DFT results

1. orthorhombic RuSbP (space group Pmn2_1), neutral Sb vacancy defect, 24-atom simulation cell: r2SCAN meta-GGA average nearest-neighbor outward relaxation at the defect site 0.180 angstrom, largest displacement of a host atom 0.303 angstrom
2. orthorhombic La3ZnO (space group Imma), neutral Zn vacancy defect, 30-atom simulation cell: r2SCAN meta-GGA average nearest-neighbor outward relaxation at the defect site -0.039 angstrom, largest displacement of a host atom 0.516 angstrom
3. orthorhombic W5Mo3 (space group Pmm2), neutral Mo vacancy defect (next to 6 Mo and 2 W), 32-atom simulation cell: r2SCAN meta-GGA average nearest-neighbor outward relaxation at the defect site -0.018 angstrom, largest displacement of a host atom 0.031 angstrom
4. rhombohedral Na2LiRhCl6 (space group R3), neutral Na vacancy defect (site 1 of 2), 30-atom simulation cell: r2SCAN meta-GGA average nearest-neighbor outward relaxation at the defect site 0.019 angstrom, largest displacement of a host atom 0.302 angstrom